{"compound": "Co3NiCu4", "space_group": "C2", "system": "biaxially strained by +1% in the (100) plane", "method": "PBEsol", "density of states N(E) averaged over approximately EF ± 0.2 eV [states/eV per atom]": 1.053, "spin polarization ratio near the Fermi energy [%]": -68.45, "max. atomic spin moment ms [μ_B]": 1.593, "energy difference ΔE with respect to the unstrained lattice [meV per atom]": 2.530, "average in-plane normal stress (+ tensile, − compressive) [GPa]": 3.770}
{"compound": "3C-silicon carbide", "space_group": "F-43m", "method": "LAK", "remark": "doubtful: it includes the strain energy of another functional's geometry", "energy per atom referenced to the R3m structure [meV per atom]": -0.51}